Computed values

We ran ωB97M-V/SMD//B3LYP-D4 with 12 explicit outer waters on Cu(H2O)4+ + C6H12NO4- = Cu(C6H12NO4)(H2O) + 3 H2O (in aqueous solution) (ligand, in any protonation state: bicinate) (remark: this method missed its lab check; the method's mean absolute error on like measurements is 1.8 log units) and found that its log10 of the binding constant at 25 °C is 5.5 and its standard Gibbs energy of reaction at 25 °C is -31.6 kJ/mol. When [Au(H2O)2]⁺(aq) + C2H2N3⁻(aq) ⇌ [Au(C2H3N3)(OH)](aq) + H2O (ligand, in any protonation state: 1,2,4-triazole) is calculated with PBE0-D3(BJ)/SMD//B3LYP-D4 with 12 explicit outer waters (remark: the same calculation in ωB97M-V/SMD missed its lab check; the method's mean absolute error on like measurements is 2.2 log units), the log10 of the binding constant at 25 °C is 13.2. When the solution-phase equilibrium C2H8N2 + [Cu(H2O)6]²⁺ ⇌ [Cu(C2H8N2)(H2O)3]²⁺ + 3 H2O (solvent: water) (ligand, in any protonation state: ethylenediamine) is calculated with r2SCAN-D4/SMD//B3LYP-D4 with no outer waters (remark: the same calculation in ωB97M-V/SMD missed its lab check; the method's mean absolute error on like measurements is 8.8 log units), the log10 of the binding constant at 25 °C is 19.8. When the reaction of [Fe(NH3)(H2O)5]³⁺ with NH3 in water to yield [Fe(NH3)2(H2O)4]³⁺ and H2O is calculated with ωB97M-V/SMD//B3LYP-D4 with no outer waters (remark: this method missed its lab check; the method's mean absolute error on like measurements is 8.1 log units), the log10 of the binding constant at 25 °C is 5.7 and the standard Gibbs energy of reaction at 25 °C is -32.5 kJ/mol. When the ligand exchange reaction [Ru(H2O)6]³⁺ + CH3S⁻ → [Ru(CH3S)(H2O)5]²⁺ + H2O in water (ligand, in any protonation state: methanethiolate) is calculated with LC-ωPBE-D3(BJ)/SMD//B3LYP-D4 with no outer waters (remark: the same calculation in ωB97M-V/SMD missed its lab check; the method's mean absolute error on like measurements is 8.8 log units), the log10 of the binding constant at 25 °C is 36.2. When the solution-phase equilibrium C2H3O3⁻ + [Cu(H2O)6]²⁺ ⇌ [Cu(C2H3O3)(H2O)4]⁺ + 2 H2O (solvent: water) (ligand, in any protonation state: glycolate) is calculated with LC-ωPBE-D3(BJ)/SMD//B3LYP-D4 with no outer waters (remark: the same calculation in ωB97M-V/SMD missed its lab check; the method's mean absolute error on like measurements is 8.8 log units), the log10 of the binding constant at 25 °C is 9.5. When the aqueous equilibrium [Ga(H2PO4)(H2O)5]²⁺ + H2PO4⁻ ⇌ [Ga(H2PO4)2(H2O)4]⁺ + H2O (ligand, in any protonation state: phosphate) is calculated with r2SCAN-D4/SMD//B3LYP-D4 with 12 explicit outer waters (remark: the same calculation in ωB97M-V/SMD missed its lab check; the method's mean absolute error on like measurements is 1.9 log units), the log10 of the binding constant at 25 °C is -1.2. When the aqueous equilibrium [Zn(H2O)6]²⁺ + Cl⁻ ⇌ [ZnCl(H2O)5]⁺ + H2O is calculated with DLPNO-CCSD(T)/CBS//B3LYP-D4 plus ωB97M-V/SMD solvation with no outer waters (remark: the same calculation in ωB97M-V/SMD missed its lab check; the method's mean absolute error on like measurements is 9.5 log units), the log10 of the binding constant at 25 °C is 9.1. When the reaction of [In(H2O)6]³⁺ with NH2OH in water to yield [In(NH2OH)(H2O)5]³⁺ and H2O (ligand, in any protonation state: hydroxylamine) is calculated with PBE0-D3(BJ)/SMD//B3LYP-D4 with 12 explicit outer waters (remark: the same calculation in ωB97M-V/SMD missed its lab check; the method's mean absolute error on like measurements is 2.2 log units), the log10 of the binding constant at 25 °C is 4.0. When Ag(H2O)4+ + C5H7O2- = Ag(C5H7O2)(H2O)2 + 2 H2O (in aqueous solution) (ligand, in any protonation state: acetylacetonate) is calculated with ωB97M-V/SMD//B3LYP-D4 with 12 explicit outer waters (remark: this method missed its lab check; the method's mean absolute error on like measurements is 1.8 log units), the log10 of the binding constant at 25 °C is 2.2 and the standard Gibbs energy of reaction at 25 °C is -12.6 kJ/mol. When the aqueous equilibrium [Al(H2O)6]³⁺ + NCS⁻ ⇌ [Al(NCS)(H2O)5]²⁺ + H2O (ligand, in any protonation state: thiocyanate) is calculated with ωB97M-V/SMD//B3LYP-D4 with 12 explicit outer waters plus a DLPNO-CCSD(T) correction found without them (remark: the same calculation in ωB97M-V/SMD missed its lab check; the method's mean absolute error on like measurements is 2.3 log units), the log10 of the binding constant at 25 °C is -0.3. We ran ωB97M-V/SMD//B3LYP-D4 with 12 explicit outer waters on Cu(H2O)4+ + C3H3N2- = Cu(C3H4N2)(OH) + 3 H2O (in aqueous solution) (ligand, in any protonation state: imidazole) (remark: this method missed its lab check; the method's mean absolute error on like measurements is 1.8 log units) and found that its log10 of the binding constant at 25 °C is 11.6 and its standard Gibbs energy of reaction at 25 °C is -66.3 kJ/mol.